Calculated properties

HISS predicts that an atomically thin sheet of Sn2HfF8 has an IP of 7.58 eV. HISS predicts that the hexagonal Sc3Zr (11-20) surface (No. 187) (4.9 Å film) (remark: doubtful: it includes the strain energy of another functional's geometry) has a γ_surf of 1.41 J m-2. DFT-r2SCAN gives Ti2ZnN (P63/mmc) a unit-cell parameter a of 3.003 Å and a cell length c of 13.31 Å. MACE-MPA-0 (machine-learned potential) gives Se substituting for S in Zr2S (P-3m1) (1 in 9) a substitution energy E_sub of 0.85 eV. DFT-PBEsol gives orthorhombic Hf2PtSi3 (No. 69) a V/N of 16.4 Å³ per atom. r2SCAN+SOC predicts that tetragonal MgZn2SSe2 (No. 119) has a theoretical electronic band gap of 2.36 eV. PET-OMat-S (machine-learned potential) predicts that Nb8Ge (Fmmm) has an incompressibility of 166 GPa. r2SCAN+SOC gives a Hg_Ga center (site 1 of 2) in trigonal In2GaSb3 (No. 156) (1 in 8) a substitution energy E_sub of 0.58 eV. DFT-r2SCAN gives a Mn_Ni center in cubic MgScNi4 (No. 216) (1 in 16) a substitution energy E_sub of 0.23 eV. DFT-PBEsol gives a neutral Fe vacancy (site 1 of 3) in Mn2Fe3Ga3 (Pmmm) (32-atom cell, from the pure elements) a formation energy of 1.67 eV. DFT-r2SCAN predicts that a neutral Mg_Pt center in tetragonal MgPtAl5 (No. 123) (28-atom cell) has a density of electronic states g(E) within roughly 0.4 eV on either side of the Fermi level of 0.322 states/eV per atom. DFT-PBEsol predicts that a neutral Cu interstitial in CsAgSnCl6 (P312) (27-atom cell, from the pure elements) has a formation energy of 0.97 eV. DFT-HSE06 predicts that the monoclinic Ag2CuIn4 (0 0 1) surface (No. 12) (16.2 Å film) has a theoretical electronic band gap of 0.00 eV. DFT-r2SCAN predicts that tetragonal CuAlS2 (No. 115) has a unit-cell parameter a of 3.709 Å and a cell length c of 5.324 Å. DFT (LDA) predicts that Ca2MgS3 (P-3m1) has a hole effective mass (harmonic mean over directions) of 0.494 mₑ. AM05 predicts that Hf substituting for V in V4Co5Sb5 (I-4) (1 in 8) (remark: doubtful: it includes the strain energy of another functional's geometry) has a substitution energy E_sub of -0.38 eV.